Computed values

Au5Si2Te7 (space group C2) by r2SCAN+rVV10 -> DOS-weighted average of E − EF over occupied Te 5p states -3.54 eV
Tl3MnSn2Se6 (space group C2/m) by r2SCAN+rVV10 -> DOS-weighted average of E − EF over occupied Sn 5s states -7.54 eV, 5p-projected electron count per Sn site in the occupied bands 2.0, 4p-projected electron count per Se site in the occupied bands 4.6, DOS-weighted average of E − EF over occupied Se 4p states -3.14 eV